Ni$_{2}$In$_{3}$ [No. 164], Pt dopant on a Ni site ($\mathrm{Pt_{Ni}}$), 1 in 12
functional: SG4
D(E) averaged from about 0.4 eV below to about 0.4 eV above E$_{F}$: 0.344 states/eV per atom

Sc2V2GeSi [P4mm]
functional: LDA
D(E) averaged from about 0.4 eV below to about 0.4 eV above E$_{F}$: 0.879 states/eV per atom
highest spin magnetic moment among all atomic sites: 0.000 μB

TiSnSe$_{4}$ [No. 164], Ta dopant on a Ti site ($\mathrm{Ta_{Ti}}$), 1 in 6
functional: rVV10
D(E) averaged from about 0.4 eV below to about 0.4 eV above E$_{F}$: 0.373 states/eV per atom

UNi2Ge2 [I4/mmm], Y substituting for U, 1 in 6
functional: r²SCAN
D(E) averaged from about 0.4 eV below to about 0.4 eV above E$_{F}$: 0.725 states/eV per atom
electron spin polarization in an energy window around E$_{F}$: 2.39 %
total spin moment m$_{s}$ of the cell: 2.018 μB
highest spin magnetic moment among all atomic sites: 2.258 μB

La3PdGa3Ge2 [P-62m], Bi substituting for Ge, 25% Bi
functional: GGA-PBEsol
D(E) averaged from about 0.4 eV below to about 0.4 eV above E$_{F}$: 0.469 states/eV per atom

ω-tungsten diboride, Ga dopant on a B site ($\mathrm{Ga_{B}}$) (site 1 of 3), 3.12% Ga
functional: HSE
D(E) averaged from about 0.4 eV below to about 0.4 eV above E$_{F}$: 0.220 states/eV per atom

SrPt$_{2}$ZnIn [No. 119], Cu dopant on a Zn site ($\mathrm{Cu_{Zn}}$), 1 in 5
functional: GGA-PBEsol
D(E) averaged from about 0.4 eV below to about 0.4 eV above E$_{F}$: 0.427 states/eV per atom

D03 triiron silicide, Pd dopant on a Fe site ($\mathrm{Pd_{Fe}}$) (next to 8 Fe), 4.17% Pd
functional: HSE
D(E) averaged from about 0.4 eV below to about 0.4 eV above E$_{F}$: 0.440 states/eV per atom
electron spin polarization in an energy window around E$_{F}$: -46.41 %
total spin moment m$_{s}$ of the cell: 57.94 μB
highest spin magnetic moment among all atomic sites: 2.839 μB

Zr$_{2}$CuTe$_{4}$ [No. 141], Zn dopant on a Cu site ($\mathrm{Zn_{Cu}}$), 1 in 4
functional: r²SCAN
D(E) averaged from about 0.4 eV below to about 0.4 eV above E$_{F}$: 0.471 states/eV per atom

ordered Ba$_{1.5}$Sr$_{0.5}$Au$_{3}$ [No. 38]
functional: LDA
D(E) averaged from about 0.4 eV below to about 0.4 eV above E$_{F}$: 0.458 states/eV per atom

Ta2Au [Fmmm]
functional: optB88-vdW
D(E) averaged from about 0.4 eV below to about 0.4 eV above E$_{F}$: 0.650 states/eV per atom

LiBa$_{2}$PtO$_{6}$ [No. 225], neutral Ba monovacancy ($\mathrm{V_{Ba}}$), 40-atom cell
functional: optB88-vdW
D(E) averaged from about 0.4 eV below to about 0.4 eV above E$_{F}$: 0.786 states/eV per atom

MoPt9Cu2 [P4/mmm], neutral Pt vacancy (site 3 of 4), 48-atom cell
functional: r²SCAN
D(E) averaged from about 0.4 eV below to about 0.4 eV above E$_{F}$: 0.916 states/eV per atom

L10 VIr [No. 123], W dopant on a vanadium site ($\mathrm{W_{V}}$), 1 in 16
functional: r2SCAN+SOC
D(E) averaged from about 0.4 eV below to about 0.4 eV above E$_{F}$: 1.001 states/eV per atom

Ti$_{5}$V$_{3}$Al$_{2}$N$_{6}$ [No. 156]
functional: r²SCAN
remark: doubtful: the cells may be in different spin or electronic states, so their differences needn't come from the stated change
D(E) averaged from about 0.4 eV below to about 0.4 eV above E$_{F}$: 0.519 states/eV per atom

Ca$_{3}$PdAg$_{2}$ [No. 123], Pt dopant on a Pd site ($\mathrm{Pt_{Pd}}$), 1 in 4
functional: N12
D(E) averaged from about 0.4 eV below to about 0.4 eV above E$_{F}$: 0.564 states/eV per atom

Ti$_{4}$Rh$_{3}$ [No. 148], neutral Ti monovacancy ($\mathrm{V_{Ti}}$) (next to 8 Ti), 28-atom cell
functional: GGA-PBEsol
D(E) averaged from about 0.4 eV below to about 0.4 eV above E$_{F}$: 1.162 states/eV per atom

Y3PdIn5 [P-62m]
functional: r²SCAN
D(E) averaged from about 0.4 eV below to about 0.4 eV above E$_{F}$: 0.314 states/eV per atom

MnAu4Ag [P4/mmm], Mo substituting for Mn, 1 in 4
functional: WC
remark: not the ground state
D(E) averaged from about 0.4 eV below to about 0.4 eV above E$_{F}$: 0.518 states/eV per atom
electron spin polarization in an energy window around E$_{F}$: -5.71 %
total spin moment m$_{s}$ of the cell: 13.28 μB
highest spin magnetic moment among all atomic sites: 4.065 μB

Sr2Pd3AsP2 [Immm], neutral Pd vacancy (site 2 of 4), 32-atom cell
functional: r²SCAN
D(E) averaged from about 0.4 eV below to about 0.4 eV above E$_{F}$: 0.327 states/eV per atom

Ti2CSb [R-3m], B substituting for C, 1 in 7
functional: r2SCAN+SOC
D(E) averaged from about 0.4 eV below to about 0.4 eV above E$_{F}$: 0.771 states/eV per atom

SrCuGaN [No. 129], neutral Sr monovacancy ($\mathrm{V_{Sr}}$), 32-atom cell
functional: rVV10
D(E) averaged from about 0.4 eV below to about 0.4 eV above E$_{F}$: 0.253 states/eV per atom

Hf$_{4}$InGeN$_{2}$ [No. 187], neutral N monovacancy ($\mathrm{V_{N}}$), 32-atom cell
functional: vdW-DF3-opt2
D(E) averaged from about 0.4 eV below to about 0.4 eV above E$_{F}$: 0.455 states/eV per atom

Hf$_{3}$IrAu$_{2}$Al$_{3}$ [No. 157], neutral Hf antisite on the Au site ($\mathrm{Hf_{Au}}$), 27-atom cell
functional: r2SCAN+SOC
D(E) averaged from about 0.4 eV below to about 0.4 eV above E$_{F}$: 0.502 states/eV per atom